Computed values

- CuInGa3(100) surface in P21/m, 11.9 Å film: r2SCAN meta-GGA density of electronic states g(E) within roughly 0.2 eV on either side of the Fermi level 0.321 states/eV per atom
- Bi3Te4 in R-3m: HSE06+D3(BJ) (remark: doubtful) density of electronic states g(E) within roughly 0.2 eV on either side of the Fermi level 0.416 states/eV per atom
- Sr5AgO6(010) surface in C2/m, 15.8 Å film: HSE06 hybrid DFT density of electronic states g(E) within roughly 0.2 eV on either side of the Fermi level 0.225 states/eV per atom
- NbMnAs in P-62m: r2SCAN meta-GGA (remark: not the ground state) density of electronic states g(E) within roughly 0.2 eV on either side of the Fermi level 0.765 states/eV per atom, DOS spin polarization near EF -23.21 %, largest single-site spin moment (m_max) 3.479 μ_B
- PdBiAs(001) surface in P213, 6.3 Å film: r2SCAN meta-GGA (remark: doubtful) density of electronic states g(E) within roughly 0.2 eV on either side of the Fermi level 0.398 states/eV per atom
- RhAl4Ge(110) surface in I41/amd, 4.2 Å film: r2SCAN meta-GGA (remark: doubtful) density of electronic states g(E) within roughly 0.2 eV on either side of the Fermi level 0.358 states/eV per atom
- IrCo2AgAl4 in R-3m: BEEF-vdW density of electronic states g(E) within roughly 0.2 eV on either side of the Fermi level 0.639 states/eV per atom
- RuRh3Co2 in P3m1: r2SCAN meta-GGA density of electronic states g(E) within roughly 0.2 eV on either side of the Fermi level 1.165 states/eV per atom, DOS spin polarization near EF -12.74 %, largest single-site spin moment (m_max) 2.056 μ_B
- PdAl, (110) film, about 10 Å thick, with Ga for the outermost Al: HSE06 hybrid DFT (remark: doubtful) density of electronic states g(E) within roughly 0.2 eV on either side of the Fermi level 0.367 states/eV per atom
- MgPt5Pd2(100) surface in I4/mmm, 9.7 Å film: GGA-PBEsol density of electronic states g(E) within roughly 0.2 eV on either side of the Fermi level 1.182 states/eV per atom
- V7W6 in R-3m, (10-11) surface, 4.2 Å film: SG4 density of electronic states g(E) within roughly 0.2 eV on either side of the Fermi level 1.577 states/eV per atom
- RuRhZnSn in F-43m: r2SCAN+rVV10 density of electronic states g(E) within roughly 0.2 eV on either side of the Fermi level 0.280 states/eV per atom, average Fermi velocity 8.033 10⁵ m/s
- ScHfN2 in R-3m, (11-20) surface, 7.9 Å film: HSE06 hybrid DFT density of electronic states g(E) within roughly 0.2 eV on either side of the Fermi level 0.374 states/eV per atom
- Co4Zn(101) surface in I4/m, 8.9 Å film: GGA-PBEsol density of electronic states g(E) within roughly 0.2 eV on either side of the Fermi level 1.154 states/eV per atom, DOS spin polarization near EF -66.61 %, largest single-site spin moment (m_max) 1.748 μ_B
- TiAuAl, (11-20) slab, about 9 Å thick, with In for the outermost Al: HSE06 hybrid DFT density of electronic states g(E) within roughly 0.2 eV on either side of the Fermi level 0.673 states/eV per atom
- Ca2LaCu4Ga2(001) surface in C2/m, 16.1 Å film: GGA-PBEsol (remark: doubtful) density of electronic states g(E) within roughly 0.2 eV on either side of the Fermi level 0.714 states/eV per atom
- Ta7Fe6(10-11) surface in R-3m, 8.4 Å film: r2SCAN meta-GGA density of electronic states g(E) within roughly 0.2 eV on either side of the Fermi level 0.889 states/eV per atom, DOS spin polarization near EF 0.71 %, largest single-site spin moment (m_max) 3.031 μ_B
- TiMnRh2 in P4/mmm: HSE06 hybrid DFT density of electronic states g(E) within roughly 0.2 eV on either side of the Fermi level 0.136 states/eV per atom, DOS spin polarization near EF 28.86 %, largest single-site spin moment (m_max) 4.263 μ_B
- Fe4Ni5, (100) slab, about 11 Å thick ({110} on the underlying cubic axes), with Ru for the outermost Fe: HSE06 hybrid DFT density of electronic states g(E) within roughly 0.2 eV on either side of the Fermi level 0.287 states/eV per atom, DOS spin polarization near EF -16.95 %, largest single-site spin moment (m_max) 3.348 μ_B
- HfPt2Si2 in I4/mmm: GGA-PBEsol density of electronic states g(E) within roughly 0.2 eV on either side of the Fermi level 0.601 states/eV per atom
- NiCu2Al(100) surface in I-4m2, 7.2 Å film: r2SCAN meta-GGA (remark: doubtful) density of electronic states g(E) within roughly 0.2 eV on either side of the Fermi level 0.387 states/eV per atom
- Sc5Bi4Te in I4/m, (110) surface, 13.2 Å film: HISS density of electronic states g(E) within roughly 0.2 eV on either side of the Fermi level 0.244 states/eV per atom
- BaIr2B2(101) surface in I4/mmm, 11.1 Å film: GGA-PBEsol density of electronic states g(E) within roughly 0.2 eV on either side of the Fermi level 0.444 states/eV per atom
- TiVSnS6 in R3: DFT-LDA density of electronic states g(E) within roughly 0.2 eV on either side of the Fermi level 0.300 states/eV per atom